| Crystal | Space group | Case | Functional | Result |
|---|---|---|---|---|
| EuNi$_2$Ga | P6$_3$/mmc | - | DFT (PBEsol) | crystallographic density D$_x$ 8.095 g/cc; nearest-neighbor distance averaged over all atoms 2.497 Å; lattice parameter along the a axis 4.097 Å; c-axis length 9.572 Å; mean Eu-site bond distance (CN = 2) 2.791 Å |
| Cd3Zn2Se2Te3 | R3m | +6.75% shear strain between [1-100] and [0001] | HSE06 hybrid DFT | calculated minimum direct band gap 1.183 eV |
| CdHg$_3$S$_3$Se | Amm2 | - | LAK | atomic volume 28.3 Å3/atom |
| NbZr$_2$SiC$_4$ | P3m1 | using the NbTi$_2$SiC$_4$ cell parameters | HSE06 hybrid DFT | calculated band gap 0.00 eV |
| Al$_4$BP$_5$ | R3m | - | GFN1-xTB (tight binding) | atomic volume 19.6 Å3/atom |
| HfAlNbN3 | P-3m1 | P-3m1 order with 0% unlike pairs | RPA@r2SCAN | formation energy from the elements -1.34 eV atom⁻¹ |
| Mg$_3$HfAu$_4$ | P4/mmm | - | HSE06 hybrid DFT | single-crystal elastic constant C33 127.6 GPa; single-crystal elastic constant C44 57.19 GPa; Voigt-Reuss-Hill Poisson ratio ν$_{VRH}$ 0.342 |
| SrPd$_2$In | R-3m | - | SevenNet-l3i5 (machine-learned potential) | softest optical mode frequency at q = 0 (negative if unstable) 49.32 1/cm |
| carbon diselenide (CSe$_2$) | P4$_2$/mnm | external pressure of 2 GPa | mBJ | CBM effective mass 0.79 mₑ |
| dipotassium ditelluride (KTe) | Pbam | using the RbTe cell parameters | HSE06 hybrid DFT | nearest-neighbor distance averaged over all atoms 3.221 Å; mean K-site bond distance (CN = 11) 3.864 Å |
| cubic perovskite barium metasilicate | - | - | DFT (PBEsol) | G$_H$ 137.1 GPa; polycrystalline Young's modulus (Hill) 334.9 GPa; single-crystal elastic constant C11 291.8 GPa; single-crystal elastic constant C12 154.5 GPa; single-crystal elastic constant C44 217.2 GPa |
| Mn2Fe2Pd3 | Imm2 | - | HSE06 hybrid DFT | calculated band gap 0.00 eV |
| PbFCl | - | sheet | DFT-LDA | E$_{vac}$ − E$_{VBM}$ 7.26 eV |
| Cr$_3$W$_6$Re$_2$ | C2/m | - | r2SCAN meta-GGA | electronic DOS in a window of about ±0.4 eV centered on the Fermi energy 0.755 states/eV per atom |
| Al$_2$SeSCl$_2$ | Pm | ε = +2.4% along [010], all other strain components zero | HSE06+D3 | nearest-neighbor distance averaged over all atoms 2.175 Å; shortest bond length from S to its first coordination sphere 2.300 Å; first-shell S bond distance (max.) 2.334 Å |
| Hf$_3$Ru$_2$Ni | I4/mmm | I4/mmm ordered phase, 56% dissimilar pairs | DFT (PBEsol) | electronic DOS in a window of about ±0.4 eV centered on the Fermi energy 0.598 states/eV per atom; energy relative to the ordered P4/mmm structure 7.430 meV per atom |